Nb self-diffusion along the Σ5 (310)[001] symmetric tilt grain boundary in bcc Nb by GGA-PBEsol (remark: the same calculation in r2SCAN missed its lab check) → E$_m$ of the Nb vacancy along [001] 0.23 eV, E$_m$ of the Nb vacancy along [1$\bar{3}$0] 0.23 eV, Nb self-interstitial migration energy along [001] 0.02 eV
hydroxylated bixbyite In2O3(111), with 3.4 bridging OH per nm², reaction OH* + aniline → NHPh* + H2O (surface group's replacement), 1.78 nm² cell by RPBE//r2SCAN+rVV10 (remark: not checked against measurements; a higher saddle may lie on the way; the path ends above the lowest product, and the step's own rise may be far lower; the product isn't quite the equation's) → overall kinetic barrier for reaction and desorption (largest cumulative climb between any state and a later one) 0.84 eV
amorphous In-Zn mixed oxide with a molar In-to-Zn ratio of 1:1, Zn atom (bonded to 4 O; 3.36 Å from the defect) at an O vacancy holding two H (charge +2; as one H on metal and a hydroxyl; the missing O was bonded to 3 In; nearest metals In at 1.9 Å, In at 2.3 Å, In at 2.7 Å, Zn at 3.3 Å and Zn at 3.4 Å) by LAK on r2SCAN geometries (remark: such values missed their lab check; a learned potential made the glass; includes a lasting rearrangement of the glass) → ⁶⁷Zn C_Q 22.9 MHz
Si$_{0.5}$Ge$_{0.5}$(100) with Si–OH and Ge–H on every dimer, alternating sides along the dimer row, C atom (in C2H4; bonded to 2 H and C, and to Si of the surface) of reacted C2H4 (inserted into a surface Ge-Si bond), 0.82 nm⁻² coverage by PBEsol ΔSCF on r2SCAN+rVV10 geometries (remark: one random arrangement of the alloy; other products may be lower) → C 1s BE (vs. E$_{vac}$ of the adsorbate-free surface, one-point calibration to experiment) 288.49 eV
CW (space group #187), vacancy-mediated migration of Ge, substitutional on the C site, paired with a C vacancy, chemical potentials limited by the elemental phases or spontaneous vacancy formation, competing compounds neglected by r²SCAN (remark: this method missed its lab check; diffusion in real samples may be far faster) → W-rich activation energy for diffusion via equilibrium vacancies 5.83 eV, C-rich activation energy for diffusion via equilibrium vacancies 6.30 eV
amorphous MgSiO3, reaction Mg-O + NH3 → Mg-NH2 + H-O of one molecule with one Mg-O bond, at one 2.19 Å bond picked as typical, with the attacked Mg bonded to 6 O, and the leaving O to 1 Si and 3 Mg at angles of 90°, 90° and 99° to the bond by PBE0-D3(BJ) on r2SCAN+rVV10 geometries (remark: a learned potential made the glass) → theoretical supercell bandgap at the Γ point prior to insertion of the molecule 6.43 eV, theoretical band gap E$_g$ of the simulation cell (Γ point, pre-reactive complex) 6.68 eV, theoretical HOMO–LUMO gap of the product cell at Γ 5.29 eV
CCHCHCC adsorbed on Ir(100) by optB88-vdW//rev-vdW-DF2 (remark: the same calculation in rev-vdW-DF2 missed its lab check) → ΔE$_f$ [CH$_4$(g)/H$_2$(g) reference] 5.08 eV
rhombohedral BaTiO3 (space group R3m), Sc on Ti's site, with the pure elements as reservoirs by r2SCAN with HSE06 band edges (remark: not checked against measurements) → formation energy with the Fermi level at midgap 0.27 eV, stable charge state q at midgap E$_F$ -1 e
gas-phase dissociative electron attachment e⁻ + CuCp(OH) → CuCp + OH⁻ by CCSD(T)//ωB97X-D3(BJ) (remark: not checked against measurements) → thermochemical onset at 0 K 1.09 eV
CSi (space group #186), Mg dopant on the Si sublattice at the C core of the 90° Shockley partial on the basal plane, 4H polytype, Burgers vector 1/3⟨1-100⟩, line along ⟨11-20⟩, glide plane (0001), core structure: glide set, with the single-period reconstruction, one defect per 12.3 Å of line by HSE06 on r2SCAN geometries (remark: the same calculation in r2SCAN missed its lab check in Si) → defect–dislocation interaction energy, attraction counted as positive, Fermi energy 0.51 eV above the valence band edge 2.13 eV, defect–dislocation interaction energy, attraction counted as positive, Fermi energy 2.61 eV above the valence band edge 0.98 eV
SiH$_3$N(CH$_3$)$_2$ adsorbed on Si-terminated CoSi$_2$(111) precovered with 0.7 iPr-dad per nm², 1.49 nm² cell, iPr-dad: 1,4-diisopropyl-1,4-diazabutadiene by rev-vdW-DF2 (remark: this method missed its lab check on clean surfaces; it may split as it lands; the clean surface's cell may differ in width) → adsorption energy difference from the bare surface (positive if weaker) 0.06 eV
clean ($\bar{1}$11) face of ZrO$_2$ in the monoclinic phase, Ga atom (bonded to 3 C, and to O of the surface) of intact adsorbed GaEt3, 0.75 nm⁻² coverage by PBEsol ΔSCF on r2SCAN+rVV10 geometries (remark: its lab check passed, but had no case like this; its calibration, in a metal, may not carry over) → Ga 2p3/2 BE (vs. E$_{vac}$ of the adsorbate-free surface, one-point calibration to experiment) 1120.83 eV
Mo(110), with half a layer of O in threefold hollows (2×1), C atom (in C4H10N; bonded to 3 H and C; C-C 1.52 Å) of reacted Hf(NEt2)4 (split into C12H30HfN3 (on O) and C4H10N (on Mo)), coverage 0.55 per nm² by r2SCAN on r2SCAN+rVV10 geometries (remark: other products may be lower) → ground-state Bader charge of C 0.06 e, final-state partial charge on C from Bader analysis, including the charge of the core hole -1.08 e, Bader electrons gained by the adsorbate upon core-hole creation (overestimates the charge transfer) 0.42
amorphous indium gallium zinc oxide with an atomic ratio of In:Ga:Zn = 4:1:1, O atom (neighbours In at 2.01 Å (which has 5 O), In at 2.05 Å (6 O), In at 2.24 Å (5 O); 3.49 Å from the defect) at an O vacancy holding one H (charge -1; as H on metal; the missing O was bonded to 3 In; nearest metals In at 2.0 Å, In at 2.1 Å, In at 2.3 Å, In at 3.1 Å and In at 3.3 Å) by HSE06 ΔSCF on r2SCAN geometries (remark: not checked against measurements; a learned potential made the glass; metals trap two of the electrons, and in HSE06 such forms are almost never as stable as charge +1; includes a lasting rearrangement of the glass; without the cell's charged background, about 0.2 eV higher per unit of positive charge) → core-electron binding energy shift ΔCEBE of O 1s from the O mean in the defect-free film -0.99 eV
Si$_2$H$_6$ adsorbate on Co/Si-terminated CoSi(100) with a preadsorbed Me-amd density of 3.2 nm⁻², 1.56 nm² cell, Me-amd: N,N'-dimethylacetamidinate by RPBE//rev-vdW-DF2 (remark: the same calculation in rev-vdW-DF2 missed its lab check on clean surfaces; it may split as it lands; the layer has a lower arrangement that the search missed) → E$_{ad}$ (negative = bound) 1.02 eV
amorphous indium gallium zinc oxide with an atomic ratio of In:Ga:Zn = 1:3:6, O atom (bonded to 1 Ga and 3 Zn; 3.89 Å from the defect) at interstitial H (charge -1; as a hydroxyl; nearest metals Zn at 2.4 Å, In at 2.6 Å, Ga at 2.6 Å, Ga at 2.6 Å and Zn at 2.7 Å) by LAK on r2SCAN geometries (remark: such values missed their lab check; a learned potential made the glass; metals trap two of the electrons, and in HSE06 such forms are almost never as stable as charge +1) → ¹⁷O quadrupole coupling constant (C_Q) -2.29 MHz
a single P adatom on Ru(10-10) by r2SCAN+rVV10 (remark: this method missed its lab check on barriers; the program warned about an electronic state; the slab's magnetism may be an artefact) → E$_a$ for hopping along the second-fastest diffusion direction 1.246 eV
monoclinic HfO$_2$ (space group #14), complex of Ti substituting for Hf and an interstitial N atom, spin magnetic moments of 0 and 1 μB in charge states +1 and 0, respectively, metastable in charge state +1 by HSE (remark: one charge is never the lowest (negative U)) → ΔQ (+1/0) 2.55 amu^½ Å, ΔR$_{max}$ between charge states +1 and 0 0.20 Å
CH$_3$O-precovered (7.8 nm⁻²), Si-terminated NbSi$_2$(10$\bar{1}$2) with adsorbed SiH$_3$, surface cell area 1.53 nm² by rev-vdW-DF2 (remark: the surface itself rearranges; the layer rearranges into a higher form than its reference, and a lower one may exist) → net atoms-in-molecules (AIM) charge of the adsorbate -0.46 e, change in surface work function after adsorption 0.07 eV, largest harmonic frequency of the adsorbed species 2078 1/cm
β-N$_4$Si$_3$ (space group #176), complex of Hf substituting for Si and a N monovacancy, charge -2, spin 1/2, on the N site with 3 Si at a mean 1.74 Å, about Cs symmetry, nucleus: N with 3 Si at 1.71 to 1.82 Å, 3.84 Å from the atom with the most spin, mean of 2 alike by PBEsol on HSE06 geometries → isotropic part of the nitrogen-14 hyperfine tensor 10.0 MHz, ¹⁴N anisotropic hyperfine constant b (A∥ = a + 2b) 0.75 MHz, ¹⁴N quadrupole coupling constant e²qQ/h -2.16 MHz, net unpaired spin inside the atomic Voronoi polyhedron 0.023 electrons
aqueous oxidation of the Ge-Si bond in GeH(SiH$_3$)(OH)-SiH$_3$, a cluster model of SiGe, by peracetic acid with HF, 1 mol dm⁻³ preassociated etchant, 3 further water molecules treated explicitly, oxidation in more than one elementary step by ωB97M-V/C-PCM//B3LYP-D4 (remark: this method missed its lab check; ωB97M-V's barriers for Ge and SiGe are far above those from measured etch rates) → overall free-energy barrier ΔG‡ (25 °C, largest climb from the reactants or any earlier minimum) 83.5 kJ/mol, log10 of the Eyring rate constant per bond (s⁻¹) at 25 °C and 1 M preassociated etchant -1.8
InP, native P interstitial, charge 0, Cs symmetry, local vibrational mode: the 3rd highest of 3 found about its light atoms, mostly of atoms other than the defect's P, in a phonon gap by PBEsol at r2SCAN's lattice (remark: its lab check passed, but had no case like this) → harmonic frequency calculated in the 64-atom host supercell with one k-point 247 1/cm
unfunctionalized (0001) face of hexagonal La$_2$O$_3$, surface O atom (bonded to 3 La, and to Si of the adsorbate; 0.6 Å above the adsorbate-free surface's top heavy atom) beside reacted SiHCl3 (split into Cl2HSi (on La and O) and Cl (on La)), 0.83 nm⁻² coverage by r2SCAN+rVV10 (remark: other products may be lower) → minimum O–La bond length 2.57 Å, longest O–La bond length 2.70 Å, substrate–adsorbate bond distance d(O–Si) 1.60 Å
amorphous indium gallium zinc oxide with an atomic ratio of In:Ga:Zn = 5:1:3, In atom (with a share of the trapped electrons; neighbours O at 2.13, 2.17, 2.31 and 2.51 Å; nearest metal In at 2.84 Å; 1.59 Å from the defect) at an O vacancy holding one H (charge -1; as H on metal; the missing O was bonded to 2 In and 2 Zn; nearest metals In at 1.6 Å, In at 2.0 Å, Zn at 2.1 Å, Zn at 3.2 Å and Zn at 3.5 Å) by r²SCAN (remark: a learned potential made the glass; metals trap two of the electrons, and in HSE06 such forms are almost never as stable as charge +1) → n$_s$(defect) − n$_s$(no defect) within the same atom's sphere 0.12
lone calcium atom on a free-standing one-layer 1T-PtS$_2$ membrane with one missing S atom in the top face by RPBE on r2SCAN+rVV10 geometries (remark: not checked against measurements; assumes that the spin changes freely) → crossing barrier from the upper face to the lower face, with the landed adatom as initial state 2.29 eV, penetration barrier from below, relative to the landing site 2.50 eV
the gas-phase reaction YMeCl2 → YCl2 + Me by a collision-limit estimate on ωB97M(2)//PBE0-D3(BJ) (remark: not checked against measurements) → upper bound on log10(k∞/s⁻¹) at 200 °C -13.8, upper bound on log10(k∞/s⁻¹) at 300 °C -8.5, upper bound on log10(k∞/s⁻¹) at 400 °C -4.7
interstitial oxygen near the interface between amorphous Al$_2$O$_3$ and the underlying amorphous InGa$_3$Zn$_2$O$_8$, 0.8 Å from interface 1 on the a-InGa$_3$Zn$_2$O$_8$ side, q = +1: 1 O + 1 Zn neighbours, q = -2: 1 Al + 1 Ga + 1 Zn neighbours by HSE (remark: one site in one model; a metastable level; the glass itself may hold the carrier; includes a wider rearrangement of the stack; the defect moves or rebonds away from this site; its depth differs with its charge; this method missed its lab check) → Fermi level above the amorphous InGa$_3$Zn$_2$O$_8$ VBM at which charge states 0 and -1 have equal formation energy 2.72 eV, E$_c$ − E(0/-1), amorphous InGa$_3$Zn$_2$O$_8$ 0.14 eV, Fermi level above the amorphous Al$_2$O$_3$ VBM at which charge states 0 and -1 have equal formation energy 2.47 eV, E$_c$ − E(0/-1), amorphous Al$_2$O$_3$ 2.97 eV
gaseous PbF3, name: lead trifluoride by binary-encounter-Bethe (BEB) theory on Hartree-Fock orbitals with an ωB97M-V threshold (remark: this method missed its lab check; too low, as an outer core shell is left out) → maximum total EI cross section 5.83 Å²
α-cristobalite SiO$_2$(101) slab bearing 4.9 single silanols (≡Si-OH) per square nanometer of surface, band of the rock of CH3 bonded to Ga (mixed with the motion of the slab's own bonds; 4 modes per cell) at the reacting site after the step O-SiMe3* + GaMe3 → O-GaMe2* + SiMe4 (earlier: SiMe3(NMe2) binds at O-H and loses NMe2 as HNMe2), cell area 1.6 nm² by r2SCAN+rVV10 (remark: such values missed their lab check in r2SCAN+rVV10; the product may have lower forms; less sure, as it couples to atoms that were held) → intensity-weighted mean harmonic frequency 737 1/cm, harmonic vibrational frequency upon H-to-D isotopic substitution 601 1/cm
gas-phase protolysis MnCp2 + CH3OH → Mn(CH3O)Cp + CpH by transition-state theory with Eckart tunneling on PBE0-D3(BJ)//ωB97X-D3(BJ) (remark: the same calculation in ωB97M-V missed its lab check on rates; a ground state's spin is unsure) → log₁₀[k$_∞$(100 °C)/(cm³ molec⁻¹ s⁻¹)] -16.8, log₁₀[k$_∞$(200 °C)/(cm³ molec⁻¹ s⁻¹)] -16.1, log₁₀[k$_∞$(300 °C)/(cm³ molec⁻¹ s⁻¹)] -15.7, log₁₀[k$_∞$(400 °C)/(cm³ molec⁻¹ s⁻¹)] -15.3
amorphous ZrF$_4$, reaction Zr* + 4 F* + 4 Ga(NMe2)3(g) → Zr vacancy + Zr(NMe2)4(g) + 4 GaF(NMe2)2(g) at a top Zr atom (originally bonded to 6 F), 1.39 nm² surface cell by ωB97M-V//r2SCAN+rVV10 (remark: r2SCAN+rVV10 missed its lab check on which materials etch; one site of one small amorphous model) → net reaction energy per atom removed 5.11 eV
a single Ru adatom on two layers of pseudomorphic Ti on Ta(110) by GGA-PBEsol (remark: the same calculation in r2SCAN+rVV10 missed its lab check on metal adatoms; the added element's arrangement is assumed) → ΔE$_{ads}$ from the free atom (negative = exothermic) -7.782 eV